Ca$_{5}$Ag$_{2}$Sb (I4/mcm) by r2SCAN+rVV10 -> highest magnetic moment on any atom 0.03 μ_B, magnetization 0.02 T, abs((N_↑ − N_↓)/(N_↑ + N_↓)) at E$_{F}$ 25 %
LiGdHg$_{16}$Be$_{2}$Se$_{20}$ (P1) by r2SCAN+rVV10 (remark: the magnetic order is undecided) -> highest magnetic moment on any atom 7.00 μ_B, magnetization 0.07 T, ferromagnetic stabilization energy relative to the lowest competing magnetic order -3 meV per magnetic atom